O vacancy with added N near the amorphous HfO2/amorphous In3GaZn2O8 interface, z = 0.5 Å into amorphous In3GaZn2O8, with z = 0 at interface 2
functional: HISS
remark: one site in one model; a metastable level in HSE06; the glass itself may hold the carrier; includes a wider rearrangement of the stack; the same calculation in HSE06 missed its lab check
transition level above valence band of amorphous In3GaZn2O8 (0/-1): 2.71 eV

gaseous InMe2(OMe), name: methoxodimethylindium
functional: B2GP-PLYP-D3(BJ)//ωB97X-D3(BJ)
remark: not checked against measurements
vertical ionization energy: 9.18 eV
adiabatic ionization energy: 8.29 eV
adiabatic electron affinity: 0.46 eV
anion vertical detachment energy: 1.30 eV